First-principles data

gold titanium silicide (Au2TiSi) (space group I4/mmm) | r2SCAN | formation enthalpy: -0.30 eV/atom
sodium chromium selenide (NaCr3Se5) (space group Cmcm) | r2SCAN | B_0: 62 GPa
silver scandium chloride (Ag2ScCl7) (space group P4/mmm) | r2SCAN+rVV10 | calculated band gap: 0.00 eV
Zr3Mn3GaSn4 (space group P63/mmc), (10-10) surface | r2SCAN | work function Φ: 4.14 eV
VPd6Tl (space group Fm-3m) | r2SCAN | shear modulus G: 50 GPa | E: 135 GPa
Sc6Ni12Cu6Ga14Ge (space group R3) | r2SCAN | mass per unit volume: 7.47 g cm⁻³ | energy above the convex hull of competing phases: 28 meV per atom | cohesive energy E_c: 4.26 eV/atom | DOS at the Fermi level: 0.52 per eV per atom
TaMn2Ba4SbO11F(110) surface (space group Cm) | r2SCAN | surface energy σ: 1.01 J m⁻²
manganese iron fluoride (MnFeF6) (space group C2/c) | r2SCAN+U | stabilisation of the most favourable collinear or non-collinear magnetic structure with respect to FM: 52 meV per magnetic atom
NaV4S8 (space group Cm), (10-1) surface | r2SCAN | surface energy σ: 0.23 J m⁻²
aluminum oxide (Al3O4) (space group P1) | r2SCAN | magnetization M: 0.00 μB per atom
Ba2SrWO6 (space group Fm-3m) | r2SCAN | formation enthalpy: -2.97 eV/atom
sodium rhodium niobium oxide (NaRh2NbO6) (space group P1) | r2SCAN | formation enthalpy: -1.77 eV/atom
Nb9VO25 (space group I-4) | r2SCAN+rVV10 | formation enthalpy: -2.90 eV/atom
YC3N5 (space group P2_1/c) | r2SCAN | magnetization M: 0.00 μB per atom
calcium silicide (Ca3Si4) (space group P6_3/m) | r2SCAN | volume: 22.3 Å^3/atom
PtLi2TeSe5 (space group P-1), no spin | r2SCAN | volume: 22.1 Å^3/atom
niobium germanide (NbGe3) (space group Cmce), no spin | r2SCAN | volume: 18.6 Å^3/atom
molybdenum carbide (Mo7C2) (space group Pmma), no spin | r2SCAN | volume: 13.4 Å^3/atom
MgMnScO4 (space group P31m) | r2SCAN+U (remark: the magnetic order is undecided) | magnetization M: 0.19 μB per atom
tin niobium telluride (Sn2NbTe6) (space group P2), no spin | r2SCAN+rVV10 | volume: 30.7 Å^3/atom
MnAl2 intermetallic (space group C2/c), (101) surface | r2SCAN | work function Φ: 4.28 eV
copper hafnium oxide (Cu3HfO5) (space group P-1) | r2SCAN+U | formation enthalpy: -1.76 eV/atom
cobalt oxyhydroxide (space group Pnma) | HSE06 | calculated band gap: 4.00 eV
rhodium tungsten oxide (Rh3WO8) (space group Immm) | r2SCAN | formation enthalpy: -1.38 eV/atom